Calculated properties

r²SCAN predicts that orthorhombic Pt3Ge2 (space group Pnma, orthorhombic) has a magnetization M of 0.0 μB per atom.